{"compound": "HfN", "space_group": "P63/mmc", "method": "DFT-PBEsol", "formation energy per atom [eV atom⁻¹]": -2.1, "experimental value": "HfN (Fm-3m): formation enthalpy -369.3 kJ/mol (298 K)"}